Computed values

Q: What does r2SCAN with hybrid band edges give for an In$_{0.6}$Si$_{0.4}$O$_{1.7}$/4H-SiC gate stack (remark: a learned potential made the glass; this method failed a lab check: barrier for electrons)?
A: The electron barrier height is -1.051 eV.

Q: What does r2SCAN+rVV10 with dielectric-dependent hybrid r2SCAN band edges give for F$\bar{4}$3m SiGe(110)/P$\bar{4}$m2 AlGaAs$_2$(112) [zincblende (110)], lattice match 2 (remark: not checked against measurements)?
A: The valence band offset ΔE$_v$ (positive if lower in AlGaAs$_2$) is 0.65 eV and the conduction band offset ΔE$_c$ (positive if lower in AlGaAs$_2$) is -0.19 eV.

Task: estimate the r2SCAN+rVV10 result for P4$_2$/mnm IrO$_2$(100)/Pm$\bar{3}$m SrTiO$_3$(110).
Answer: smallest cross-interface atomic separation 1.84 Å and interface dipole 1.39 eV

Task: estimate the r2SCAN+rVV10 result for Au(001) on Y2SiO5(001) (X2 oxyorthosilicate structure).
Answer: metal–substrate distance 2.25 Å